DFT results

According to GGA-PBEsol, Al$_{2}$AsSb (space group R3m) has an average volume per atom of 26.1 Å³/atom.

At the HSE12 level, Co$_{3}$TlAl$_{2}$ (space group P4/mmm) shows an electronic density of states near the Fermi level (within about 0.2 eV) of 0.196 states/eV per atom, a Voigt–Reuss–Hill shear modulus of 94.16 GPa, a VRH Young's modulus of 239.0 GPa, a C$_{11}$ of 333.8 GPa, a C$_{12}$ of 88.74 GPa and a C$_{13}$ of 108.1 GPa.

According to r2SCAN meta-GGA, MgBeSn2P2As2 (space group P1) (+1% biaxial strain in the (001) plane) has an elastic strain energy of 1.419 meV atom⁻¹ and a mean in-plane stress σ$_{∥}$ (positive = tensile) of 0.952 GPa.

At the r2SCAN meta-GGA level, Ag$_{2}$Pd$_{2}$Ni (space group P2/m) (remark: doubtful) shows a Voigt–Reuss–Hill shear modulus of 43.51 GPa, a VRH Young's modulus of 118.5 GPa, a highest zone-center phonon frequency of the computed cell of 240.6 cm⁻¹, a formation energy referenced to the R$\bar{3}$m phases of Pd$_{4}$Ni and Ag$_{4}$Ni of -29.42 meV atom⁻¹, a polycrystalline Poisson's ratio ν (Hill average) of 0.361 and a polycrystalline longitudinal elastic wave velocity v$_{l}$ of 4.324 km s⁻¹.